Mg2Pd2Sn in Immm, on the lattice of Mg2Pd2Ga | HSE06 | theoretical bandgap energy 0.00 eV
Sc2HfO in P63/mmc | LDA | theoretical bandgap energy 0.00 eV